Computed values

Formula; Symmetry; Theory; ΔEf [eV atom⁻¹]
TlLaW₂O₈; I-4; r2SCAN; -2.54
FeNi₄Al; P4/mmm; r2SCAN; -0.30
YCu₃O₆; I4₁/a; r2SCAN+U; -1.40
Ta₄Si₃O₁₆; I-43m; r2SCAN; -3.00